Relaxed structures from a DFT study of these cases:
- solid Fe(C14H15)(C5Me5) (C14H15 has SMILES Cc1c2c(c(C)[c-]3cccc13)CCC2); molecular crystal
- gaseous Fe(C14H15)(C5Me5) (C14H15 has SMILES Cc1c2c(c(C)[c-]3cccc13)CCC2)

They can include metastable forms, forms that only their symmetry keeps from distorting, and reference structures, such as a clean host or a free molecule. Many lattices were held, and may come from another functional.

The crystal (FeC24H30), relaxed in rev-vdW-DF2 with the lattice free:
{"group": "P-1", "cell": {"a": 8.622, "b": 9.606, "c": 11.391, "alpha": 79.79, "beta": 82.07, "gamma": 87.88}, "sites": [["C", "2i", 0.0095, 0.1134, 0.3426], ["C", "2i", 0.0275, 0.0268, 0.2499], ["C", "2i", 0.046, 0.3802, 0.1195], ["C", "2i", 0.0487, 0.5822, 0.3082], ["C", "2i", 0.1001, 0.2928, 0.0321], ["C", "2i", 0.1013, 0.0207, 0.8087], ["C", "2i", 0.1407, 0.8269, 0.6028], ["C", "2i", 0.1623, 0.1312, 0.3746], ["C", "2i", 0.1801, 0.4241, 0.1656], ["C", "2i", 0.1918, 0.9912, 0.2251], ["C", "2i", 0.1928, 0.5138, 0.2519], ["C", "2i", 0.2022, 0.2124, 0.4664], ["C", "2i", 0.2624, 0.9053, 0.1334], ["C", "2i", 0.2668, 0.2753, 0.0273], ["C", "2i", 0.2749, 0.0547, 0.3032], ["C", "2i", 0.3181, 0.3579, 0.1087], ["C", "2i", 0.3415, 0.5331, 0.2769], ["C", "2i", 0.3774, 0.4866, 0.7352], ["C", "2i", 0.3901, 0.6898, 0.9227], ["C", "2i", 0.3906, 0.6213, 0.3629], ["C", "2i", 0.434, 0.3537, 0.6823], ["C", "2i", 0.4456, 0.0408, 0.3148], ["C", "2i", 0.4707, 0.3795, 0.1384], ["C", "2i", 0.4782, 0.4675, 0.2206], ["Fe", "2i", 0.1582, 0.2037, 0.1963], ["H", "2i", 0.0229, 0.4955, 0.6244], ["H", "2i", 0.0258, 0.2452, 0.9803], ["H", "2i", 0.0275, 0.3731, 0.7599], ["H", "2i", 0.0593, 0.0357, 0.9014], ["H", "2i", 0.0749, 0.5886, 0.8558], ["H", "2i", 0.0778, 0.6677, 0.3538], ["H", "2i", 0.1099, 0.2899, 0.4874], ["H", "2i", 0.1234, 0.7212, 0.5821], ["H", "2i", 0.1496, 0.123, 0.7592], ["H", "2i", 0.1879, 0.895, 0.5176], ["H", "2i", 0.1988, 0.9434, 0.8125], ["H", "2i", 0.2011, 0.9245, 0.0532], ["H", "2i", 0.2179, 0.141, 0.5516], ["H", "2i", 0.2305, 0.8163, 0.6639], ["H", "2i", 0.2581, 0.7906, 0.1684], ["H", "2i", 0.2778, 0.4645, 0.8073], ["H", "2i", 0.2843, 0.6835, 0.8801], ["H", "2i", 0.3119, 0.271, 0.4343], ["H", "2i", 0.3228, 0.7205, 0.3655], ["H", "2i", 0.3385, 0.5698, 0.6644], ["H", "2i", 0.3417, 0.212, 0.9713], ["H", "2i", 0.3642, 0.6408, 0.0185], ["H", "2i", 0.3667, 0.3336, 0.6119], ["H", "2i", 0.3748, 0.5605, 0.456], ["H", "2i", 0.3864, 0.9323, 0.1026], ["H", "2i", 0.4133, 0.8025, 0.9206], ["H", "2i", 0.4219, 0.2603, 0.755], ["H", "2i", 0.4665, 0.9639, 0.396], ["H", "2i", 0.4866, 0.9963, 0.7632], ["H", "2i", 0.4946, 0.1428, 0.3228]]}

A free molecule (24 C, 1 Fe and 30 H atoms), relaxed in rev-vdW-DF2:
55
pbc="F F F"
H 0.961 -2.902 1.552
H 2.062 -2.27 2.801
H 2.708 -2.922 1.273
H 1.644 3.807 -0.243
H 0.55 3.064 -1.436
H 2.297 3.045 -1.716
H -1.565 2.717 -0.21
H -0.878 1.882 1.199
H -2.637 2.144 1.087
H -3.5 1.697 -2.674
H -2.12 1.089 -3.614
H -1.87 2.343 -2.382
H -0.731 -0.255 2.269
H -1.244 -1.95 2.128
H -2.441 -0.693 2.508
H -2.205 -2.729 -3.159
H -3.75 -1.852 -3.182
H -2.314 -1.144 -3.953
H -1.469 -3.494 0.541
H -1.787 -3.761 -1.185
H -3.141 -3.522 -0.06
H 3.131 -0.363 3.575
H 1.536 0.366 3.842
H 1.354 3.017 2.514
H 2.871 3.41 1.685
H 2.984 2.307 4.196
H 4.113 1.754 2.937
H 0.541 -1.691 -3.45
H 1.049 -2.943 -1.105
H 0.78 0.978 -3.069
C 2.049 0.208 1.746
C 1.961 1.494 1.101
C 1.798 -0.972 1.085
C 1.619 1.639 -0.223
C 1.89 -2.329 1.718
C 1.526 2.959 -0.93
C -1.732 1.896 0.503
C -2.431 1.425 -2.613
C -1.539 -0.913 1.91
C -2.656 -1.728 -3.086
C -2.113 -3.196 -0.299
C 2.437 0.403 3.196
C 2.287 2.578 2.107
C 3.047 1.818 3.212
C 0.825 -1.204 -2.518
C 1.09 -1.869 -1.275
C 0.947 0.21 -2.316
C 1.443 -0.866 -0.3
C 1.353 0.432 -0.951
C -1.89 0.582 -0.193
C -2.202 0.366 -1.581
C -1.802 -0.706 0.452
C -2.304 -1.058 -1.795
C -2.059 -1.719 -0.536
Fe -0.47 -0.576 -1.086
